crystal  symmetry  method  theoretical energy gap [eV]
LiAg3Mg4Zn4Al4O16  P1  r²SCAN  1.57
HgCd₂F₆  #151  r2SCAN+rVV10  2.67
Ca2Fe2N3  C2/m  HSE  1.40
Tl2VO4(AsO4)  I-4m2  HSE  2.54